Relaxed structures from a DFT study of WCl5 adsorbed on bare hexagonal La2O3(0001)

They can include metastable forms and reference structures, such as a clean host or a free molecule. Learned potentials proposed many of the starting structures, and made any amorphous part.

A slab (Cl5La36O54W, net moment 1 μB), relaxed in r2SCAN+rVV10 with the first 45 atoms held:
96
Lattice="11.7859 0 0 -5.893 10.2069 0 0 0 31" pbc="T T F"
O 1.963 1.134 5
O 5.891 1.134 5
O 9.82 1.134 5
O -0.001 4.536 5
O 3.927 4.536 5
O 7.856 4.536 5
O -1.966 7.938 5
O 1.963 7.938 5
O 5.891 7.938 5
La -0.001 2.267 5.603
La 3.928 2.267 5.603
La 7.856 2.267 5.603
La -1.965 5.67 5.603
La 1.963 5.67 5.603
La 5.892 5.67 5.603
La -3.93 9.072 5.603
La -0.001 9.072 5.603
La 3.928 9.072 5.603
O 3.926 0 7.106
O 7.855 0 7.106
O 11.784 0 7.106
O 1.962 3.402 7.106
O 5.891 3.402 7.106
O 9.819 3.402 7.106
O -0.002 6.805 7.106
O 3.926 6.805 7.106
O 7.855 6.805 7.106
La 1.96 1.131 8.585
La 5.888 1.131 8.585
La 9.817 1.131 8.585
La -0.005 4.533 8.585
La 3.924 4.533 8.585
La 7.853 4.533 8.585
La -1.969 7.936 8.585
La 1.96 7.936 8.585
La 5.888 7.936 8.585
O -0.004 2.265 9.241
O 3.924 2.265 9.241
O 7.853 2.265 9.241
O -1.968 5.668 9.241
O 1.96 5.668 9.241
O 5.889 5.668 9.241
O -3.933 9.07 9.241
O -0.004 9.07 9.241
O 3.924 9.07 9.241
O 1.989 1.11 11.001
O 9.789 1.109 11.001
O -1.994 7.942 11.026
O 1.985 7.942 11.027
O 5.888 7.971 10.954
O 5.888 1.159 11.053
O 3.864 4.503 11.088
O 7.913 4.503 11.088
O -0.005 4.558 11.117
La -0.004 9.056 11.648
La -0.004 2.221 11.707
La 3.904 2.248 11.677
La 7.873 2.249 11.676
La -1.96 5.718 11.738
La 1.951 5.718 11.739
La 5.888 5.695 11.692
La -3.968 9.053 11.674
La 3.959 9.053 11.674
O -0.004 7.003 13.014
O 4.123 6.86 13.067
O 7.654 6.86 13.067
O -0.004 0.072 13.229
O 5.89 3.47 13.222
O -1.987 10.193 13.212
O 1.978 10.195 13.213
O -1.769 3.103 13.318
O 1.758 3.104 13.318
La -0.004 4.502 14.626
O -1.977 5.691 14.632
O 1.969 5.692 14.632
La -1.94 7.993 14.581
La 1.932 7.993 14.58
La 2.07 1.034 14.707
La 9.706 1.035 14.705
La 5.889 1.095 14.657
La 3.977 4.474 14.697
La 7.799 4.474 14.694
La 5.889 7.876 14.677
O 3.98 2.228 15.222
O 7.797 2.228 15.225
O -3.906 8.99 15.201
O 3.898 8.991 15.2
O -0.004 9.057 15.307
O 5.888 5.608 15.361
O -0.006 2.148 15.796
Cl -1.699 4.056 17.228
Cl 1.693 4.051 17.224
W -0.006 2.322 17.605
Cl 1.686 0.728 17.855
Cl 10.085 0.733 17.856
Cl -0.001 2.929 19.817

A slab (Cl5La36O54W, net moment 1 μB), relaxed in r2SCAN+rVV10 with the first 45 atoms held:
96
Lattice="11.7859 0 0 -5.893 10.2069 0 0 0 31" pbc="T T F"
O 1.963 1.134 5
O 5.891 1.134 5
O 9.82 1.134 5
O -0.001 4.536 5
O 3.927 4.536 5
O 7.856 4.536 5
O -1.966 7.938 5
O 1.963 7.938 5
O 5.891 7.938 5
La -0.001 2.267 5.603
La 3.928 2.267 5.603
La 7.856 2.267 5.603
La -1.965 5.67 5.603
La 1.963 5.67 5.603
La 5.892 5.67 5.603
La -3.93 9.072 5.603
La -0.001 9.072 5.603
La 3.928 9.072 5.603
O 3.926 0 7.106
O 7.855 0 7.106
O 11.784 0 7.106
O 1.962 3.402 7.106
O 5.891 3.402 7.106
O 9.819 3.402 7.106
O -0.002 6.805 7.106
O 3.926 6.805 7.106
O 7.855 6.805 7.106
La 1.96 1.131 8.585
La 5.888 1.131 8.585
La 9.817 1.131 8.585
La -0.005 4.533 8.585
La 3.924 4.533 8.585
La 7.853 4.533 8.585
La -1.969 7.936 8.585
La 1.96 7.936 8.585
La 5.888 7.936 8.585
O -0.004 2.265 9.241
O 3.924 2.265 9.241
O 7.853 2.265 9.241
O -1.968 5.668 9.241
O 1.96 5.668 9.241
O 5.889 5.668 9.241
O -3.933 9.07 9.241
O -0.004 9.07 9.241
O 3.924 9.07 9.241
O 5.896 1.107 11.027
O 0.029 4.52 11
O 3.906 4.552 11.025
O 1.929 7.917 10.956
O -1.966 7.971 11.001
O 1.936 1.117 11.052
O 9.812 1.198 11.085
O 7.831 4.52 11.114
O 5.945 7.9 11.085
La 3.936 2.272 11.648
La 7.806 2.248 11.739
La 0 2.29 11.676
La 5.85 5.636 11.736
La -1.931 5.689 11.706
La 1.957 5.705 11.673
La 0.027 9.048 11.673
La -3.909 9.062 11.676
La 3.901 9.057 11.692
O 5.715 3.304 13.014
O 3.782 6.944 13.065
O 2.008 10.003 13.066
O 1.957 3.416 13.209
O -0.075 6.765 13.227
O -1.95 10.192 13.209
O 5.826 10.173 13.218
O -1.812 3.715 13.314
O -3.584 6.769 13.315
La 5.825 1.126 14.578
O 7.835 2.246 14.632
La 3.889 4.48 14.579
La 7.875 4.549 14.627
O 5.86 5.662 14.648
La 1.99 1.149 14.655
La 9.896 1.116 14.695
La 0.133 4.484 14.703
La 2.011 7.967 14.674
La 5.912 8.009 14.695
La -1.94 8.078 14.702
O 0.056 2.235 15.225
O 2.04 5.685 15.19
O -3.929 9.134 15.216
O 0.05 9.132 15.198
O 3.935 2.27 15.303
O 3.975 9.099 15.359
O -1.87 5.725 15.79
Cl 9.118 3.305 17.224
Cl 7.422 6.246 17.229
W -2.018 5.64 17.6
Cl 0.209 4.971 17.845
Cl -1.485 7.903 17.847
Cl -2.534 5.336 19.814
